Formula; Space group; Case; Method; Remark; Result
NiAuSn3; P21/c; (110) surface, 9.2 Å film; N12; doubtful: it includes the strain energy of another functional's geometry; surface energy per unit area 0.56 J/m^2
TiIrZnGa; F-43m; -; MACE-MPA-0 (machine-learned potential); -; frequency of the lowest Γ-point optical mode (negative values denote imaginary frequencies) 104.2 1/cm
cubic Ca4PoTe3; Pm-3m, cubic; -; HSE06; -; Debye temperature from elastic wave velocities 235.0 K
monoclinic AsFeTe; P2_1/c, monoclinic; (010) surface plane, film thickness 12.1 Å; HSEsol; -; calculated minimum direct band gap 1.448 eV
magnesium zinc oxide Mg2ZnO3; -; (001)-oriented film, thickness ≈ 13 Å, indexed as {100} in the underlying cubic cell, Cd substituted for the outermost Zn; PBEsol; -; "average distance from each atom to its closest neighbor 2.109 angstrom; vertical distance between the top and bottom atoms 11.16 angstrom; separation between a replacement atom and the closest atom in the rest of the thin film 2.125 angstrom"
Fe-Co-Ni compound FeCoNi; -; (001)-oriented film, film thickness ~11 Å, plane indexed on the ordered lattice, Al replacing the outermost Fe atoms; HISS; -; calculated VBM–CBM gap 0.00 eV
tetragonal zinc tin antimonide; I-42d, tetragonal; Be-on-Zn substitution (BeZn), 1 out of 8; PBEsol; -; ΔE_sub 0.30 eV
monoclinic Ca-La-Pd-Ag compound CaLaPdAg; Pm, monoclinic; -; HSE06; -; average DOS within approximately ±0.4 eV of the Fermi level 0.579 states/eV per atom
trigonal Hf-Zr-Co compound HfZr2Co3; P-3m1, trigonal; Sc-on-Zr substitution (ScZr) (site 1 of 3), 1 out of 12; r2SCAN+rVV10; -; "average DOS within approximately ±0.4 eV of the Fermi level 0.502 states/eV per atom; degree of spin polarisation around EF 58.38 %; total spin moment per cell 16.6 Bohr magnetons; largest atomic spin magnetic moment 1.463 Bohr magnetons"
tetragonal Ba-Ag-Zn-In compound Ba2AgZn3In4; P-4m2, tetragonal; neutral In antisite on the Zn site (InZn) (5-fold site), 30-atom supercell; r2SCAN+D4; -; average DOS within approximately ±0.4 eV of the Fermi level 0.479 states/eV per atom
tetragonal V-Co-Ni compound V3CoNi2; P4/mmm, tetragonal; -; PBEsol; -; heat of formation -0.20 eV per atom
Y2Ni3Cu; P63/mmc; neutral Ni vacancy, 36-atom cell; HSE06; -; average DOS within approximately ±0.4 eV of the Fermi level 0.417 states/eV per atom